## Zn<sub>4</sub>B<sub>6</sub>O<sub>13</sub> (space group I-43m), 600 K
r2SCAN results
four phonon percent of heat carrying phonons scattering: 9
tunnelling percent of conductivity: 7

## Ba<sub>4</sub>Mg(CN<sub>2</sub>)<sub>4</sub>F<sub>2</sub> (space group P2<sub>1</sub>/c), 300 K
r2SCAN results
four phonon percent of heat carrying phonons scattering: 7
tunnelling percent of conductivity: 26

## RbFe(SO<sub>4</sub>)<sub>2</sub> (space group P-3), 300 K
r2SCAN+U results
four phonon percent of heat carrying phonons scattering: 17
tunnelling percent of conductivity: 11

## TlGe<sub>3</sub>TaO<sub>9</sub> (space group P-6c2), 300 K
r2SCAN results
four phonon percent of heat carrying phonons scattering: 11
tunnelling percent of conductivity: 39

## Mo<sub>2</sub>Si<sub>4</sub>O<sub>7</sub>(PO<sub>4</sub>)<sub>4</sub> (space group P-1), 300 K
r2SCAN+U results
four phonon percent of heat carrying phonons scattering: 14
tunnelling percent of conductivity: 30

## YBO<sub>2</sub>Se (space group Cmc2<sub>1</sub>), 300 K
r2SCAN results
four phonon percent of heat carrying phonons scattering: 14
tunnelling percent of conductivity: 3

## SnO(SO<sub>4</sub>) (space group C2/c), 300 K
r2SCAN results
four phonon percent of heat carrying phonons scattering: 14
tunnelling percent of conductivity: 8

## Ba<sub>2</sub>CaPd<sub>3</sub>O<sub>6</sub> (space group Fmmm), 300 K
r2SCAN results
four phonon percent of heat carrying phonons scattering: 13
tunnelling percent of conductivity: 21

## KHC<sub>3</sub>O<sub>2</sub> (space group P2<sub>1</sub>/c), 300 K
r2SCAN results
four phonon percent of heat carrying phonons scattering: 14
tunnelling percent of conductivity: 19

## kieserite-type ZnSeO<sub>4</sub>·H<sub>2</sub>O, 300 K
r2SCAN results
four phonon percent of heat carrying phonons scattering: 10
tunnelling percent of conductivity: 13

## BiAl(BO3)2 (space group #5), temp. 300 K
r2SCAN results
four phonon percent of heat carrying phonons scattering: 5
tunnelling percent of conductivity: 5

## Ba<sub>3</sub>SiO<sub>5</sub> (space group I4/mcm), 300 K
r2SCAN results
four phonon percent of heat carrying phonons scattering: 19
tunnelling percent of conductivity: 25

## BaSb<sub>2</sub>B<sub>2</sub>O<sub>7</sub> (space group R32), 300 K
r2SCAN results
four phonon percent of heat carrying phonons scattering: 23
tunnelling percent of conductivity: 16

## Sr2CoTaO6 (space group #225), temp. 600 K
r2SCAN+U results
four phonon percent of heat carrying phonons scattering: 24
tunnelling percent of conductivity: 21

## CH<sub>4</sub>LiN<sub>3</sub> (space group P2<sub>1</sub>/c), 300 K
r2SCAN+rVV10 results
four phonon percent of heat carrying phonons scattering: 10
tunnelling percent of conductivity: 9

## CuSeO4·H2O (space group P-1), at 300 K
r2SCAN results
four phonon percent of heat carrying phonons scattering: 12
tunnelling percent of conductivity: 11

## Ca5(PO4)3F (space group P63/m), at 300 K
r2SCAN results
four phonon percent of heat carrying phonons scattering: 13
tunnelling percent of conductivity: 41

## La<sub>2</sub>(CN<sub>2</sub>)NCl (space group Cmmm), 600 K
r2SCAN results
four phonon percent of heat carrying phonons scattering: 17
tunnelling percent of conductivity: 21

## Zn4B6O12Te (space group I-43m), at 600 K
r2SCAN results
four phonon percent of heat carrying phonons scattering: 14
tunnelling percent of conductivity: 13

## Na2Mg2FeH8 (space group Pbam), at 300 K
r2SCAN results
four phonon percent of heat carrying phonons scattering: 16

## GeOSe (space group P21/c), at 300 K
r2SCAN+rVV10 results
four phonon percent of heat carrying phonons scattering: 16
tunnelling percent of conductivity: 6

## V<sub>2</sub>(SO<sub>4</sub>)<sub>3</sub> (space group C2/c), 300 K
r2SCAN+U results
four phonon percent of heat carrying phonons scattering: 17
tunnelling percent of conductivity: 23

## kieserite (MgSO<sub>4</sub>·H<sub>2</sub>O), 300 K
r2SCAN results
four phonon percent of heat carrying phonons scattering: 12
tunnelling percent of conductivity: 7

## Mg<sub>3</sub>Si<sub>9</sub>B<sub>36</sub>C (space group R3m), 600 K
r2SCAN results
four phonon percent of heat carrying phonons scattering: 39
tunnelling percent of conductivity: 57